Calculated properties

Task: estimate the HSE06 result for copper-site platinum (Pt(Cu)) (9-fold site) in Cu₄Sc₃Sn₂ [P31m, #157] (1 in every 12 substituted) (remark: doubtful: it includes the strain energy of another functional's geometry).
Answer: substitution energy -1.62 eV

Task: estimate the PBEsol result for palladium-site zinc (Zn(Pd)) (site 2 of 4) in AgBi₂Pd₉ [P4/mmm, #123] (1 in every 18 substituted).
Answer: substitution energy -0.20 eV

Task: estimate the r2SCAN result for boron-site gallium (Ga(B)) in B₂FeMo₂ [P4/mbm, #127] (1 in every 12 substituted).
Answer: substitution energy 2.63 eV

Task: estimate the PBEsol+D3(BJ) result for bismuth-site germanium (Ge(Bi)) in BaBiCu [P6₃/mmc, #194] (1 in every 8 substituted) (remark: doubtful: it includes the strain energy of another functional's geometry).
Answer: substitution energy 0.61 eV

Task: estimate the r2SCAN result for aluminum-site gallium (Ga(Al)) in AlCoCuNi [F4̄3m, #216] (1 in every 8 substituted).
Answer: substitution energy 0.47 eV

Q: What does vdW-DF-cx give for germanium-site aluminum (Al(Ge)) (site 3 of 3) in ordered Ge₀.₇₅Si₀.₂₅ [Pmc2₁, #26] (1 in every 24 substituted) (remark: doubtful: it includes the strain energy of another functional's geometry)?
A: The substitution energy is 0.39 eV.

Q: What does r2SCAN+rVV10 give for Ru substituting for Co in La3CoBi [R-3m] (1 in 7)?
A: The substitution energy is -0.50 eV.

Task: estimate the PBEsol result for nitrogen-site oxygen (O(N)) (site 3 of 3) in AlIn₂N₆Sc₃ [P3̄m1, #164] (1 in every 18 substituted).
Answer: substitution energy -1.95 eV